## freestanding (001)-oriented HfO2 thin film 6 cation layers thick, cut from the ferroelectric orthorhombic Pca2_1 phase, polar axis c, with 2 NH3 taken up on each face per 26 Å² cell, faces named by its polarization as cut
r²SCAN on r²SCAN+rVV10 geometries results
remark: not checked against measurements; the film left that phase as it relaxed, and what it became depends on the search; rough, as the bare film leaves this phase
average adsorption energy E_ads per NH3 molecule, referenced to the clean slab (negative if favourable): -0.851 eV

## freestanding (001)-oriented ZrO2 thin film 6 cation layers thick, cut from the ferroelectric orthorhombic Pca2_1 phase, polar axis c, with 1 × (O added as a peroxide) on each face per 27 Å² cell, faces named by its polarization as cut
r²SCAN on r²SCAN+rVV10 geometries results
remark: not checked against measurements; the film left that phase as it relaxed, and what it became depends on the search; rough, as the bare film leaves this phase
adsorption energy per O atom as peroxide, relative to the bare film and O2 (negative if favorable): -0.074 eV